Crystal & Symmetry & System & Functional & Outward relaxation perpendicular to the vicinal surface relative to the bulk-terminated position [Å] & Average change from bulk in the lengths of bonds to neighboring atoms [%] \\
\hline
cubic intermetallic RuAl & No. 221 & ledge along [010] on the (100) surface terminated by the Al layer, unreconstructed, one layer high, from the vicinal (501) surface with terraces 14.9 Å wide, lowest-energy edge termination in PBEsol at midway chemical potentials, whose least coordinated atom is Al with 6 neighbours, with 0.5 more Al atoms per period than the crystal and its terraces would have, mean over the Al atoms with 9 neighbours within 3.09 Å & DFT-PBEsol & -0.18 & -2.5 \\
cubic intermetallic NiAl & No. 221 & surface step with line direction [1-11] on the (110) plane, unreconstructed, one layer high, from the vicinal (5 4 -1) surface with terraces 10.5 Å wide, for the Al atom with 12 neighbours within 2.98 Å & DFT-PBEsol & 0.18 & 1.3 \\